First-principles data

Q: What does r²SCAN give for Zr3GeC2 (#194)?
A: The crystal density is 6.64 g/cm3, the energy relative to the most stable decomposition products is 0 meV/atom, the E_coh is 7.00 eV per atom and the density of states at the Fermi level is 0.26 per eV per atom.

Task: estimate the r2SCAN+rVV10 result for BiV4O20As3 (#81).
Answer: total magnetic moment per atom 0.00 μB per atom

Q: What does r2SCAN+rVV10 give for the (001) surface plane of Sn2Ru8Fe2Ti5Si3 (#12) (no spin)?
A: The surface energy is 2.93 J m-2.

Q: What does DD-r2SCANH with spin-orbit coupling give for ordered Ge0.875Si0.125O2 (#69)?
A: The computed Eg is 5.39 eV.

Q: What does the study of adsorption in HSE06 (starting from r2SCAN's structures) give for the (100) surface of SrCu2O4 (Pbcm) (slab: large) (remark: at this coverage)?
A: The ΔE_ads(OH) at the HSE06 level is 2.17 eV.

Q: What does an estimate of Ce³⁺'s light (r2SCAN+U ΔSCF and a learned potential's force constants) give for Lu2SCl4 (#52)?
A: The estimated Ce³⁺ Stokes shift is 0.32 eV and the estimated spectral width of each of the two luminescence bands of trivalent cerium at room temperature is 218 meV.

Q: What does r²SCAN give for Li2Si6O13 (P21/c)?
A: The ΔEf is -2.91 eV per atom.

Q: What does r²SCAN give for CaSr2Li2Na2Si2N6 (#8)?
A: The crystal density is 3.38 g/cm3, the energy relative to the most stable decomposition products is 82 meV/atom and the E_coh is 4.19 eV per atom.

Task: estimate the r2SCAN+rVV10 result for SnBa3O (#194).
Answer: modulus of rigidity 23 GPa and tensile modulus 55 GPa

Q: What does r²SCAN give for the (10-10) surface plane of Al3OsLu2 (#194)?
A: The surface energy is 1.51 J m-2.

Task: estimate the r²SCAN result for AgSrAsO4 (#63).
Answer: volume per atom 15.2 Å³/atom

Q: What does r²SCAN give for AlCo4Fe (#12)?
A: The ΔEf is -0.21 eV per atom.

Q: What does r²SCAN give for Be3Ir5Si2 (#166)?
A: The volume per atom is 11.6 Å³/atom.

Task: estimate the the study of a defect (r2SCAN, against HSE06's band edges) result for the H interstitial (H_i) in scheelite-type barium tungsten oxide (#88).
Answer: formation energy of the defect with the Fermi level at mid-gap, under growth conditions that favour it 1.22 eV

Task: estimate the r²SCAN result for the (10-11) surface of Hf3Ta2Si3N (P63/mcm).
Answer: surface energy 2.42 J m-2

Task: estimate the r²SCAN result for Be2Si2AsP3 (#5).
Answer: bulk modulus B0 96 GPa

Q: What does r²SCAN give for Si4O7Te (#164)?
A: The ΔEf is -2.59 eV per atom.

Q: What does r²SCAN give for Rh3ErSi2 (#194)?
A: The volume per atom is 15.5 Å³/atom.

Q: What does r²SCAN give for the (100) surface plane of NiFeSi4 (#123) (no spin)?
A: The work function φ is 5.05 eV.

Task: estimate the r²SCAN result for Ni17Co16Lu15 (#216).
Answer: bulk modulus B0 134 GPa

Q: What does r²SCAN give for ZnRa2TeO6 (#164)?
A: The computed min. direct gap is 2.11 eV.

Q: What does r²SCAN give for a neutral vacant O site (VO) in Al3La2SrO9 (#164)?
A: The total magnetic moment change ΔM upon vacancy formation is -3.89 μB.

Q: What does r²SCAN give for tricalcium dinitride (#12)?
A: The crystal density is 2.88 g/cm3, the energy relative to the most stable decomposition products is 39 meV/atom and the E_coh is 4.09 eV per atom.
Experiment gives Ca3N2 (cubic, Ia-3) a density of 2.63 g/cm³ (X-ray).

Q: What does r²SCAN give for K2UW2O10 (Pnma)?
A: The total magnetic moment per atom is 0.00 μB per atom.

Q: What does the study of doping limits (r2SCAN+rVV10, against HSE06's band edges) give for Ti5Hg3Br10 (#8)?
A: The n-type doping limit below the conduction band minimum is 1.50 eV.

Q: What does r²SCAN give for the (131) surface plane of PbCaGe (#63) (remark: perhaps lowered by a distortion)?
A: The surface energy is 0.42 J m-2.

Task: estimate the r2SCAN+rVV10 result for Sn4MoLaBa10P12 (#1).
Answer: largest site-resolved magnetic moment 0.27 μB and saturation magnetization 0.00 T

Q: What does an optimally tuned hybrid (PBE-based) give for TaAlSrBaO6 (#194)?
A: The tuned short-range Fock exchange fraction α is 30.5 % and the mean-square spread of the Wannier orbital chosen for optimal tuning is 1.49 Å².

Task: estimate the r2SCAN+rVV10 result for LaSb3O14P2 (#166).
Answer: total magnetic moment per atom 0.00 μB per atom

Task: estimate the r2SCAN+rVV10 result for zinc hexathiohypodiphosphate (#15).
Answer: volume per atom 22.2 Å³/atom

Q: What does PBEsol give for Y4SbTe4 (#87)?
A: The modulus of rigidity is 30 GPa and the tensile modulus is 74 GPa.

Task: estimate the r²SCAN result for the (0001) surface plane of Hf12BaP15 (#189).
Answer: surface energy 0.46 J m-2